Calculated properties

The (100) surface of Sc4AlN5 (C2/m) (13.6 Å film) was studied in PBE, where its surface energy equals 3.32 J/m².
Within r2SCAN, the (001) surface of cubic Mo4GaS8 (slab thickness = 14.7 Å) (remark: doubtful: it includes the strain energy of another functional's geometry) is found to have a surface energy of 0.45 J/m².
Within PBEsol, the (110) surface of L10-ordered MnGa (slab thickness = 9.4 Å) is found to have a surface energy of 1.74 J/m².
Within PBE, the (10-10) surface of trigonal Au2CuSn3 (P-3m1) (slab thickness = 3.7 Å) (remark: doubtful: it includes the strain energy of another functional's geometry) is found to have a surface energy of 0.55 J/m².